Calculated properties

| Formula | Space group | System | Theory | Remark | Result |
|---|---|---|---|---|---|
| (2×2) adatom and rest-atom reconstruction of bare Si(111) | - | C atom (in CO; bonded to O, and to 2 Si of the surface) of reacted CO (inserted into a surface Si-Si bond), at a coverage of 0.65/nm² | r2SCAN ΔSCF on r2SCAN+rVV10 geometries | not checked against measurements; the real surface's full reconstruction is left out; other products may be lower | initial-state contribution to the C 1s core-level shift relative to C bonded to O in gas-phase CO -0.04 eV |
| HfB$_{2}$ | P6/mmm | Mo impurity, chemical potentials bounded by the elemental phases or spontaneous vacancy formation, competing compounds not considered | r2SCAN | not checked against measurements; may not be converged with the cell's size; this route is in doubt | equilibrium interstitial diffusion activation energy Q in the Hf-rich limit, measured from its lowest-energy site 12.69 eV; equilibrium interstitial diffusion activation energy Q in the B-rich limit, measured from its lowest-energy site 15.90 eV |
| 4H-SiC | - | fluorine interstitial adjacent to a substitutional chlorine impurity at the carbon site, 4H polytype, charge -1, spin 1/2, on the hexagonal site of C, about C1 symmetry, nucleus: C with 4 Si at 1.84 to 1.89 Å, 1.84 Å from the atom with the most spin | r2SCAN on HSE06 geometries | in a test radical the isotropic part was over 25% off the all-electron value | isotropic ¹³C hyperfine coupling constant 26.3 MHz; dipolar part of the ¹³C hyperfine interaction, (A∥ − A$_{iso}$)/2 2.53 MHz |
| pristine iridium (111) substrate | - | C atom (bonded to 3 H and C; C-C 1.51 Å; one of 2 alike) of intact adsorbed Ir(acac)3, at a coverage of 0.63/nm² | r2SCAN ΔSCF on r2SCAN+rVV10 geometries | its lab check passed, but had no case like this | BE(C 1s) relative to the Fermi edge with single-line experimental calibration 284.06 eV |
| amorphous In-Zn-O with In:Zn = 1:3 | - | In atom (bonded to 6 O; 3.23 Å from the defect) at an O vacancy holding two H (charge 0; as two H on metals; the missing O was bonded to 1 In and 3 Zn; nearest metals In at 2.0 Å, Zn at 2.1 Å, Zn at 2.1 Å, Zn at 2.3 Å and In at 3.3 Å) | LAK on r2SCAN geometries | such values missed their lab check, which had only other elements; a learned potential made the glass | ¹¹⁵In nuclear quadrupole coupling constant (C_Q) 192 MHz |
| amorphous In-Zn-O with In:Zn = 1:1 | - | O atom (bonded to 3 In and 1 Zn; 3.49 Å from the defect) at an O vacancy with one H 4.6 Å away (charge -1; as H on metal; the missing O was bonded to 3 In and 1 Zn; the metals nearest to the vacant site are In at 1.7 Å, In at 2.3 Å, In at 2.5 Å, In at 2.5 Å and Zn at 3.5 Å) | r2SCAN | not checked against measurements; a learned potential made the glass; it may ionize in a larger cell; metals trap two of the electrons, and in HSE06 such forms are almost never as stable as charge +1; without the cell's charged background, about 0.2 eV higher per unit of positive charge; with the core hole its sign may differ | initial-state O 1s core-level binding energy shift relative to the O average in the defect-free film -0.11 eV; initial-state chemical shift of the O 1s XPS binding energy from the same atom's defect-free value -0.18 eV |
| an antiparallel bilayer of CaI2 in AbC CbA stacking | - | sites lettered from the bottom, anions in capitals | rev-vdW-DF2 | not checked against measurements; sensitive to the choice of valence shells | energy measured from that of the AbC AcB stacking sequence 72.03 meV per unit cell; van der Waals gap (distance between facing atomic planes) 4.163 angstrom |
| Mg,Ta-codoped polar orthorhombic Hf$_{0.5}$Zr$_{0.5}$O$_{2}$ (Pca2₁) with 3.12% Mg and 6.25% Ta on the cation sites | - | zero stress, one Zr$_{15}$Hf$_{14}$Ta$_{2}$MgO$_{64}$ SQS supercell, coherent switching, oxygen moving across the cation planes, Pbcm pathway | r2SCAN+rVV10 | - | V/N$_{cation}$ at the transition state 32.49 Å^3; calculated energy gap (at the transition state) 4.14 eV |
| gas-phase abstraction reaction of Pt(CH$_{3}$)$_{2}$(CO)$_{2}$ with CH$_{3}$ to give Pt(CH$_{2}$)(CH$_{3}$)(CO)$_{2}$ and CH$_{4}$ | - | - | ωB97X-D3(BJ) | - | change in entropy from reactants to products at 298 K and 1 bar -9.9 J/(mol K); change in zero-point energy on reaction 5.5 kJ/mol |
| a shorted capacitor of polar (Pca21) ZrO2 (001) between Pt(111) electrodes | - | 8 cation planes thick, fcc Pt strained to fit the film, abrupt single-domain model, polarization counted from cubic fluorite | PBEsol in Quantum ESPRESSO on r2SCAN+rVV10 geometries | not checked against measurements; the electrode is strained by up to 5.3%; an electrode reconstructed | normal component of the electric field within the film (negative if directed against the polarisation) 2.3 MV/cm |
| O vacancy with 2 of its neighboring O swapped for 2 N, near the a-HfO$_{2}$/a-In$_{2}$O$_{3}$ interface | - | z = 1.0 Å into amorphous HfO$_{2}$, with z = 0 at interface 1 | TASK | one site in one model; involves a charge at which two N have bonded as N2 or its anion; the defect moves or rebonds away from this site; includes a wider rearrangement of the stack; an unsure charge correction; its depth differs with its charge; the same calculation in HSE06 missed its lab check | +5/+2 CTL referenced to the VBM of amorphous In$_{2}$O$_{3}$ 1.90 eV |
| WC | P$\bar{6}$m2 | WC-type phase, uniaxially strained normal to (0001), no Poisson relaxation | r2SCAN | - | strain energy at 1.2% tensile strain 4.5 meV atom⁻¹; strain energy at 3% tensile strain 27.5 meV atom⁻¹; strain energy at 6% tensile strain 103.4 meV atom⁻¹; strain energy at 9% tensile strain 218.8 meV atom⁻¹; strain energy at 12% tensile strain 365.8 meV atom⁻¹ |
| gaseous Ag(dmae) | - | name: (2-dimethylaminoethoxo)silver | CCSD(T)//ωB97X-D3(BJ) | not checked against measurements; the ion is at best metastable | first adiabatic ionization energy 7.32 eV |
| N$_{2}$H$_{4}$* decomposition to 2 NH$_{2}$* on the (111) surface of rhodium already carrying 1.9 cyclopentadienyl (Cp) groups per square nanometer | - | cell cross-section 1.57 nm^2 | rev-vdW-DF2 | this method missed its lab check on clean surfaces' barriers; any barrier to entering the layer is left out | transition-state energy relative to the gas-phase reactant -0.80 eV |
| amorphous mixed oxide of indium, gallium and zinc in the atomic proportions 2:1:3 | - | O atom (bonded to 1 In and 3 Zn; 2.95 Å from the defect) at an O vacancy holding two H (charge 0; as two H on metals; the missing O was bonded to 4 In; nearest metals In at 2.2 Å, In at 2.3 Å, In at 2.4 Å, In at 2.8 Å and Zn at 3.0 Å) | HSE06 on r2SCAN geometries | such values missed their lab check; a learned potential made the glass | ¹⁷O quadrupolar coupling constant C_Q -1.81 MHz |
| the reaction (CH3)2NNH2* → CH3N(CH2)NH2* + H* on Mo(110) precovered with 2.3 (EtCp) per nm² | - | 1.75 nm² cell | rev-vdW-DF2 | this method missed its lab check on clean surfaces' barriers | activation energy (E$_{a}$) relative to the adsorbed reactant state 0.75 eV |
| H-terminated InN(0001) apart from the reaction site | - | reaction SiH2Cl2(g) + NH2* → NH(SiH2Cl)* + HCl(g) (exchange with a surface group; the two bonds swap partners) at a surface In atom, 75% H coverage of the top-layer atoms, H bonded to a neighbouring In, lateral cell area 1.30 nm² | HSE06-D3(BJ)//r2SCAN+rVV10 | not checked against measurements; a higher saddle may lie on the way; the saddle may be that of another motion; the surface rearranged as it relaxed | activation barrier relative to an intermediate 2.05 eV; energy of the transition state above the separated reactants -0.29 eV; reverse reaction barrier measured from an intermediate 2.05 eV; overall activation energy, largest rise from any state to a later one, with desorption included 2.19 eV |
| alpha-quartz SiO2 | P3221 | C on Si's site next to interstitial F, net spin 1 μB at charge -2 and 0 μB at charge -3 | r2SCAN | it has rearranged away from the named sites; the pair isn't bound at some charges; an unsure charge correction; the carrier changes its orbital on the way; one vibration describes it poorly; from an extrapolated curve; such barriers missed their lab check, and real ones can be far lower | non-radiative electron-capture barrier by Marcus theory, starting from charge state -2 0.57 eV; classical hole capture barrier at charge -3 from the configuration coordinate diagram 1.61 eV; Marcus barrier for hole capture in charge state -3 0.74 eV |
| RhSi | Pnma | unsupported (001) film with a thickness of 1.91 nm, made, conduction along [010] at 300 K, partitioned by atomic-sphere projection weights, slab of 24 atomic layers cleaved to leave Si 0.93 Å above the underlying Rh plane on each face | r2SCAN | - | layer-resolved ballistic conductance fraction (layer 1 from the top, Si plane) 3.0 %; layer-resolved ballistic conductance fraction (layer 2 from the top, Rh plane) 6.7 %; layer-resolved ballistic conductance fraction (layer 3 from the top, Rh plane) 9.3 %; layer-resolved ballistic conductance fraction (layer 4 from the top, Si plane) 1.3 %; layer-resolved ballistic conductance fraction (layer 5 from the top, Si plane) 1.3 %; layer-resolved ballistic conductance fraction (layer 6 from the top, Rh plane) 6.5 % |
| the reaction Si2H6* → SiH3SiH2* + H* on Si-terminated NiSi2(111) precovered with 9.5 Cl per nm² | - | 1.15 nm² cell | optB88-vdW//rev-vdW-DF2 | the same calculation in rev-vdW-DF2 missed its lab check on clean surfaces' barriers; the surface itself rearranges; the layer rearranges into a higher form than its reference, and a lower one may exist; it binds differently on the clean surface | ΔE$_{TS}$ relative to the clean surface (gas-phase reference for both) 1.12 eV |
| MoBr$_{4}$(ads) → MoBr$_{3}$(ads) + Br(ads) on Si-terminated Mo$_{3}$Si(110) at an Br precoverage of 7.4 nm⁻² | - | cell cross-section 1.35 nm^2 | harmonic transition-state theory on rev-vdW-DF2 | this method missed its lab check on clean surfaces' barriers; may be too fast, as any rise to the separated fragments isn't counted | log10 k$_{fwd}$ (s⁻¹) at 200 °C -10.5; log10 k$_{fwd}$ (s⁻¹) at 300 °C -6.9; log10 k$_{fwd}$ (s⁻¹) at 400 °C -4.4; log10(reaction probability per collision from the gas) at 300 °C, site blocking by the layer ignored -20.8 |
| p(2×2) asymmetric-dimer reconstruction of clean Ge(100) | - | C atom (bonded to 3 H and Al; one of 2 alike) of intact adsorbed AlMe2(OiPr), at a coverage of 0.78/nm² | HSE06 ΔSCF on r2SCAN+rVV10 geometries | its lab check passed, but had no case like this | E$_{B}$(C 1s) (adsorbate-free surface E$_{vac}$ = 0, calibrated to one experimental line) 287.96 eV |
| amorphous In-Ga-Zn oxide (In:Ga:Zn = 3:2:1) | - | O atom (bonded to 2 In and 1 Zn; 3.23 Å from the defect) at an O vacancy holding one H (charge -1; as H on metal; the missing O was bonded to 1 In, 1 Ga and 1 Zn; nearest metals In at 1.7 Å, Ga at 1.8 Å, Ga at 2.7 Å, Ga at 3.1 Å and In at 3.7 Å) | LAK on r2SCAN geometries | such values missed their lab check; a learned potential made the glass; metals trap two of the electrons, and in HSE06 such forms are almost never as stable as charge +1; includes a lasting rearrangement of the glass | ¹⁷O quadrupolar coupling constant C_Q 4.73 MHz |
| sapphire (Al$_{2}$O$_{3}$) | - | substitutional iridium impurity at the aluminum site, charge -1, spin 1/2, about C1 symmetry, nucleus: O with 4 Al at 1.80 to 2.02 Å, 4.3 Å from the atom with the most spin | HSE06 | the sign means little, as η is near 1 | ¹⁷O C$_{Q}$ -2.21 MHz; EFG asymmetry parameter η 0.96 |
| pristine TiC(100) | - | ordered monolayer of the phosphonic acid C6H7O3P (R-PO(OH)2 → RPO3H* + ½ H2, R = phenyl), 3.57 × 10¹⁴ molecules/cm², 1 per cell | optB88-vdW on rev-vdW-DF2 geometries | this kind of calculation missed its lab check; such changes were mostly too negative; noisy by about 0.05 eV | coating-induced work function change -0.44 eV |
| AlH(CH$_{3}$) adsorbed on the Al/Ir-terminated (110) surface of IrAl precovered with Al at 3.9 nm⁻² | - | cell cross-section 1.02 nm^2 | optB88-vdW//rev-vdW-DF2 | the same calculation in rev-vdW-DF2 missed its lab check on clean surfaces; an adsorbed state may be short-lived | ΔE$_{form}$ with Al(s) and CH$_{4}$(g) as reference states -0.83 eV |
| one hydrogen atom introduced into the amorphous TaC structure | - | one supercell, rate-limiting saddle of the lowest-barrier percolating path, C at 1.44 Å and Ta at 1.86 and 1.88 Å nearby, without ZPE | PBEsol on rescaled r2SCAN geometries | not checked against measurements; for H in metallic glasses such barriers are mostly above the measured ones; a learned potential made the glass | activation energy for permeation per atom relative to H$_{2}$ gas 1.05 eV |
| fluorinated monoclinic ZrO2(-111), with 18.0 F per nm² | - | ligand transfer F* + SiCl4 → Cl* + SiFCl3, which hands Cl to a top Zr atom (originally bonded to 5 F and 3 O; already with 2 Cl in place of as many F), 1.33 nm² cell | rev-vdW-DF2//r2SCAN+rVV10 | not checked against measurements; the starting surface has a lower form; the surface is metastable, as it has a lower form | adsorption energy of the reactant in the initial state, negative when bound -0.39 eV; energy of reaction between the separated reactants and the separated products 0.29 eV; reaction energy before product desorption, relative to the separated reactants 0.11 eV; desorption energy of the product molecule 0.18 eV |
| amorphous In-Zn-O with In:Zn = 2:1 | - | O atom (bonded to 3 In; to 3 In and 1 Zn without the defect; 2.39 Å from the defect) at interstitial H (charge -1; as H on metal; nearest metals In at 1.7 Å, Zn at 1.8 Å, In at 2.1 Å, In at 3.3 Å and In at 3.4 Å) | r2SCAN | such values missed their lab check; a learned potential made the glass; usually not the lowest form at this charge | ¹⁷O quadrupolar coupling constant C_Q 5.47 MHz; EFG asymmetry parameter η 0.32 |
| Cl on O's site in amorphous Ga-Zn oxide (Ga:Zn = 1:5) | - | - | r2SCAN | a learned potential made the glass; not checked against measurements | standard deviation over sites of the Fermi level, counted upwards from the conduction band minimum, at which the ion takes two electrons and parts into a neutral O vacancy and a distant ion (charge +1) 0.32 eV |
| one C atom on unsupported pristine monolayer MoS$_{2}$ in the 1H phase | - | - | r2SCAN+rVV10 | r2SCAN+rVV10 missed the one such barrier measured; bonds of the sheet break open; only between two bound sites, not for getting free; a lower state that displaces an atom of the sheet isn't counted | barrier to pass through the sheet from its deepest site 1.09 eV |
| monoclinic HfO2 | P21/c | Al on Hf's site next to Sr on Hf's site, charge -3 | r2SCAN | such values missed their lab check, which had only other elements | Hf 4f binding energy shift relative to defect-free bulk in the initial-state approximation (single atom 2.9 Å from the defect centre) -1.00 eV; Hf 4f binding energy shift relative to defect-free bulk in the initial-state approximation (single atom 3.0 Å from the defect centre) -0.62 eV |